Calculated properties

DFT (r2SCAN) gives an interstitially incorporated N<sub>2</sub> molecule in amorphous gallium-zinc oxide (Ga:Zn molar ratio of 1:2) (charge 0, as an N2 molecule, with N bonded to Zn at 2.50 Å, and N bonded to no metal) (remark: a learned potential made the glass) a N-N bond length of 1.093 Å, a highest harmonic wavenumber of the defect's atoms, with the host held of 2412 cm-1 and a mean Bader charge of that N of -0.02 e.
DFT (r2SCAN) gives interstitial molecular N<sub>2</sub> in low-density amorphous InGaZnO<sub>4</sub> (ρ = 5.24 g/cm³) (charge state 0, molecular N<sub>2</sub>, neither N atom bonded to a metal) (remark: a learned potential made the glass) a N-N bond length of 1.093 Å, a highest harmonic wavenumber of the defect's atoms, with the host held of 2417 cm-1 and a mean Bader charge of that N of -0.01 e.